Compound  Space group  Case  Theory  Remark  Result
Mg2CdSe3  Cc, No. 9  arsenic replacing selenium (AsSe) (site 3 of 3), 5.56% As-doped  PBEsol+SOC  -  net spin magnetization integrated over the cell 0.988 Bohr magnetons; largest atomic spin magnetic moment 0.268 Bohr magnetons; largest orbital moment magnitude on any atom 0.044 Bohr magnetons
Na2ZrSe3  C2/m, No. 12  magnesium replacing sodium (MgNa) (site 1 of 3), substitution level 1/12  r2SCAN  doubtful  net spin magnetization integrated over the cell 0.248 Bohr magnetons; largest atomic spin magnetic moment 0.036 Bohr magnetons
CaTi2O4-type MgCr2O4  -  neutral vacant oxygen site (VO) (next to 4 Cr), supercell size: 42 atoms  r²SCAN+rVV10  not the ground state  net spin magnetization integrated over the cell 36 Bohr magnetons; largest atomic spin magnetic moment 2.548 Bohr magnetons
hexagonal Ni3In  -  aluminum replacing indium (AlIn), substitution level 1/6  PBEsol  doubtful  net spin magnetization integrated over the cell 2.872 Bohr magnetons
hexagonal GeSb4Te7  -  tantalum replacing antimony (TaSb) (site 2 of 2), substitution level 1/12  r²SCAN50  -  net spin magnetization integrated over the cell 2 Bohr magnetons; largest atomic spin magnetic moment 1.557 Bohr magnetons
scrutinyite-type SnO2  -  lutetium replacing tin (LuSn), 25% Lu-doped  PBEsol  -  net spin magnetization integrated over the cell 1 Bohr magnetons; largest atomic spin magnetic moment 0.177 Bohr magnetons
AgCuFe2O4  P-6m2  Au substituting for Ag, 1 in 4  BEEF-vdW  doubtful: the moment doesn't fit the electron count, so bands are partly filled on this k-mesh  net spin magnetization integrated over the cell 38.47 Bohr magnetons; largest atomic spin magnetic moment 3.933 Bohr magnetons
Ca6GeO8  Fm-3m  neutral Ca vacancy, 30-atom cell  r2SCAN  -  net spin magnetization integrated over the cell 2 Bohr magnetons; largest atomic spin magnetic moment 0.377 Bohr magnetons
Mg2ZnS3  Cc, No. 9  copper replacing zinc (CuZn), substitution level 1/6  r2SCAN  -  net spin magnetization integrated over the cell 1 Bohr magnetons; largest atomic spin magnetic moment 0.470 Bohr magnetons
Ga7P4As2Sb  Cm  neutral Ga vacancy (site 2 of 7), 42-atom cell  HSE06  doubtful  net spin magnetization integrated over the cell 1 Bohr magnetons
cubic Cu3N  -  vanadium replacing copper, substitution level 1/24  r2SCAN  doubtful: the moment doesn't fit the electron count, so bands are partly filled on this k-mesh  net spin magnetization integrated over the cell 2.741 Bohr magnetons; largest atomic spin magnetic moment 1.728 Bohr magnetons
hexagonal YGaO3  P6_3cm, No. 185  lead replacing gallium (PbGa), substitution level 1/6  r²SCAN+rVV10  -  net spin magnetization integrated over the cell 1 Bohr magnetons; largest atomic spin magnetic moment 0.208 Bohr magnetons
Sr2CoAuN  P4/mmm  Fe substituting for Au, 1 in 6  HSE12  -  net spin magnetization integrated over the cell 4.486 Bohr magnetons; largest atomic spin magnetic moment 3.196 Bohr magnetons
15R-SiC  -  zinc replacing silicon (ZnSi) (site 3 of 5), substitution level 1/35  PBEsol  doubtful: the cell isn't fully relaxed  net spin magnetization integrated over the cell 0.769 Bohr magnetons; largest atomic spin magnetic moment 0.079 Bohr magnetons
Cs2GeBr6  Fm-3m  neutral Br-on-Ge antisite, 36-atom cell  r²SCAN+rVV10  -  net spin magnetization integrated over the cell 1 Bohr magnetons; largest atomic spin magnetic moment 0.338 Bohr magnetons
rhombohedral BiFeO3  -  platinum replacing iron (PtFe), substitution level 1/8  LDA  -  net spin magnetization integrated over the cell 4.003 Bohr magnetons; largest atomic spin magnetic moment 3.508 Bohr magnetons